| formula | case | theory | remark | result |
|---|---|---|---|---|
| amorphous SiO2 with 4.1 OH per nm² | etch step (*O)SiF3 + HF(g) → *OH + SiF4(g) (HF breaking the last Si-O back bond; once the site has reacted with 2 HF), at a site where one Si atom starts bonded to F at 1.57, F at 1.57, F at 1.57, O at 1.59 Å, 1.45 nm² cell | ωB97M-V//r2SCAN+rVV10 | r2SCAN+rVV10 missed its lab check on barriers; one patch of a glass that a learned potential made; one site of one small amorphous model; the surface is metastable, as it has a lower form | Ea from the adsorbed state 1.43 eV; ETS − E_separated reactants 0.72 eV; reverse activation barrier relative to the adsorbed products 1.03 eV |
| Si(100)-(2×1):H with one H on each dimer atom | etch step (*Ge)2(*SiH)SiH + H2O2(g) → (*Ge)2SiH(OH) + *SiH(OH) (H2O2 breaking the Si-Si dimer bond; Ge in place of two of the site's Si neighbours), 1.18 nm² surface cell | HSE06-D3(BJ)//r2SCAN+rVV10 | r2SCAN+rVV10 missed its lab check on barriers; a higher saddle may lie on the way; a lower path may exist; its electronic state is in doubt; other bonds change too; the etchant has already bound at the start; the saddle may be that of another motion | Ea from an intermediate 1.96 eV; ETS − E_separated reactants 1.07 eV |